DFT results

amorphous InGaZnO4 of low density (4.75 g/cm³), O atom (bonded to 2 In and 1 Ga; 2.79 Å from the defect) at an O vacancy (charge 0; the missing O was bonded to 3 In and 1 Ga; nearest metals In at 2.0 Å, Ga at 2.0 Å, In at 2.2 Å, In at 2.5 Å and Zn at 3.5 Å); HSE06 on r2SCAN geometries (remark: such values missed their lab check; a learned potential made the glass; the sign means little, as η is near 1); ¹⁷O quadrupole coupling C_Q (eQV_zz/h) 3.72 MHz